Simulation summary

wurtzite-structure Al₀.₆₇Sc₀.₃₃N with 8.33% of its cation sites occupied by La, σ = 0, Al₂₈Sc₁₆La₄N₄₈ SQS (one configuration), homogeneous P reversal, wurtzite → h-BN-like → inverted wurtzite by DFT-r2SCAN (remark: not checked against measurements) => ferroelectric switching energy barrier 159.4 meV per formula unit, end-point energy difference of the switching path (final minus initial) at fixed dopant arrangement 10.6 meV per formula unit, half the switched polarization along c 104.7 μC cm⁻²
α-cristobalite SiO₂(101) with 4.9 Q³ silanols/nm², C atom (in C8H12Ir; bonded to H, 2 C and Ir; one of 4 alike) of the adsorbed product of the step O-H* + Ir(EtCp)(cod) → O-Ir(cod)* + EtCpH (cod = 1,5-cyclooctadiene), surface coverage 0.61 nm⁻² by r2SCAN+rVV10 (remark: the product may have lower forms) => d(C–H) 1.09 angstrom, length of the shortest carbon–carbon bond 1.42 angstrom, longest C–C bond 1.51 angstrom, d(C–Ir) 2.07 angstrom, height h above the top non-H atom of the adsorbate-free slab 2.3 angstrom
monoclinic (P21/c) HfO2 with Ti on 6.25% of the cation sites, clamped to the polar phase's (111) plane at +2% biaxial strain, in its own lowest orientation, one quasi-random Hf30Ti2O64 cell by DFT-PBEsol (remark: not checked against measurements) => orientationally averaged static dielectric constant, clamped cell 20.7, static κ normal to the film at fixed strain, with the long axis about 55° and the 2-fold axis about 55° off the film normal and the normal in the obtuse angle 21.7, direction-averaged optical permittivity 5.27, lowest principal low-frequency permittivity at constant strain, electronic plus ionic 16.4, intermediate principal static dielectric constant at constant strain 22.4, largest principal low-frequency dielectric constant, clamped (fixed strain) 23.3
ordered Hf₀.₅Zr₀.₅O₂ (space group #7), (Ga_{Hf} + Si_{Hf}) complex, polar orthorhombic phase, Hf and Zr in alternate (001) planes, charge -1, atom: O with 1 Si at 1.66 Å, 1 Ga at 1.93 Å and 1 Zr at 2.23 Å, 1.7 Å from the defect by r2SCAN ΔSCF (remark: such values missed their lab check) => O 1s core-level shift relative to the same site in the perfect crystal 0.92 eV, O 1s core-level shift with respect to the site-averaged pristine bulk value 0.70 eV, initial-state contribution to the O 1s core-level shift relative to the same site in the perfect crystal 0.47 eV, final-state contribution to the O 1s core-level shift relative to the same site in the perfect crystal 0.45 eV
W(CH₃)₂* → W(CH₃)* + CH₃* on W(110) by r2SCAN+rVV10//rev-vdW-DF2 (remark: the same calculation in rev-vdW-DF2 missed its lab check) => forward activation barrier from the adsorbed reactant 0.78 eV
Ge(SiH₃)₂(OH)-SiH₃ + H₂O₂ reaction in water (Ge–Si bond oxidation, cluster model of SiGe), extra explicit H2O: 3, etchant: 1 mol/L, reaction type: multistep oxidation by ωB97M-V/C-PCM//B3LYP-D4 (remark: this method missed its lab check; ωB97M-V's barriers for Ge and SiGe are far above those from measured etch rates) => activation free energy at 25 °C (largest rise from the reactants or any earlier minimum) 104.8 kJ/mol, lg(k/s⁻¹) per bond from Eyring theory at 25 °C and c(etchant) = 1 mol/L -5.6
gas-phase reaction RhO2 → RhO + O by PBE0-D3(BJ) (remark: not checked against measurements) => reaction enthalpy at 298 K 381.8 kJ/mol, entropy change of the reaction at 298 K and 1 bar 131 J/(mol K)
near-interfacial V_O in an amorphous Al₂O₃/InGaZnO₄ bilayer, both layers amorphous, 2.0 Å into the amorphous Al2O3 from interface 1, total charge +1, reaction: H in the O vacancy → the vacancy + H on a nearby anion by r2SCAN + harmonic transition-state theory (remark: one path at one site in one model; only H's modes are counted; no tunnelling; not checked against measurements) => kf,H/kf,D at 125 °C 2.1, kf,H/kf,D at 400 °C 1.7
transition state of the gas-phase oxygen transfer WOCl4 + CO → WCl4 + CO2, singlet pathway by ωB97X-D3(BJ) => length of the breaking W–O bond 1.82 angstrom, Mayer bond order of the breaking W–O bond 1.46, length of the forming C–O bond 1.62 angstrom, Mayer bond order (MBO) of the C–O bond being formed 0.48
amorphous In-Ga-Zn oxide (In:Ga:Zn = 1:2:1), O atom (neighbours In at 2.05 Å (which has 6 O), In at 2.10 Å (5 O), In at 2.19 Å (6 O), In at 2.28 Å (5 O)), defect-free, quenched sample 3 by HSE06 ΔSCF on r2SCAN geometries (remark: not checked against measurements; a learned potential made the glass) => O 1s core-level shift (CLS) from the mean O binding energy in the pristine film -0.20 eV
am-Ga₂O₃, O atom (bonded to 3 Ga; 3.50 Å from the defect) at interstitial H (charge -1; as a hydroxyl; nearest metals Ga at 2.0 Å, Ga at 2.5 Å, Ga at 2.5 Å, Ga at 3.1 Å and Ga at 3.7 Å) by HSE06 on r2SCAN geometries (remark: such values missed their lab check; a learned potential made the glass; metals trap two of the electrons, and in HSE06 such forms are almost never as stable as charge +1) => electric quadrupole coupling constant C_Q of the O-17 nucleus 5.37 MHz
Hf(CH2)(CH3) adsorbed on Hf/N-terminated HfN(100) by rev-vdW-DF2 => shortest adsorbate-to-substrate Hf–N bond distance 2.08 angstrom, shortest Hf-Hf bond length at the adsorbate/surface interface 3.08 angstrom, shortest adsorbate-to-substrate C–Hf bond distance 2.31 angstrom, longest intra-adsorbate Hf-C bond length 2.32 angstrom, longest intra-adsorbate C-H bond length 1.13 angstrom, longest intra-adsorbate Hf-H bond length 2.28 angstrom